| Formula | Case | Method | Remark | Result |
|---|---|---|---|---|
| Br⁻ formation from gaseous BCl$_2$Br by electron-induced ion-pair dissociation, leaving BCl$_2$⁺ | - | r2SCAN-D4//ωB97X-D3(BJ) | not checked against measurements | reaction threshold energy from thermochemistry at 0 K 8.32 eV |
| amorphous oxide with a metal composition of In:Ga:Zn = 4:1:1 | H atom (neighbours In at 1.91 Å (which has 4 O), In at 2.04 Å (6 O); nearest O at 2.58 and 2.59 Å) at interstitial H (charge -1; as H on metal; nearest metals In at 1.9 Å, In at 2.0 Å, Ga at 2.8 Å, In at 3.0 Å and In at 3.1 Å) | DFT (r2SCAN) | such values missed their lab check, which had only other elements; a learned potential made the glass; usually not the lowest form at this charge | C_Q (e²qQ/h) of ²H 0.033 MHz; quadrupole asymmetry parameter η 0.52 |
| low-density amorphous InGaZnO$_4$ (5.24 g/cm³) | In atom (bonded to 5 O; 3.29 Å from the defect) at an O vacancy holding one H (charge -1; as H on metal; the missing O was bonded to 1 In, 1 Ga and 1 Zn; nearest metals Ga at 1.8 Å, Zn at 2.1 Å, In at 2.3 Å, Zn at 2.9 Å and Zn at 3.2 Å) | DFT (r2SCAN) | not checked against measurements; a learned potential made the glass; it may ionize in a larger cell; metals trap two of the electrons, and in HSE06 such forms are almost never as stable as charge +1; without the cell's charged background, about 0.2 eV higher per unit of positive charge; with the core hole its sign may differ | ΔE$_B$(In 1s, initial state) with respect to the pristine-film In average 0.09 eV; In 1s BE shift (initial state only, same atom, defective minus pristine) 0.12 eV |
| HfO$_2$(001) (monoclinic, clean surface) | ordered monolayer of the sulfonic acid C4H10O3S (R-SO3H → RSO3* + H*, R = butyl, H* on a surface anion), 3.79 molecules per nm², 1 per cell | optB88-vdW on rev-vdW-DF2 geometries | not checked against measurements | monolayer formation energy per molecule from the uncoated substrate and the vapor (negative values favorable) -3.35 eV |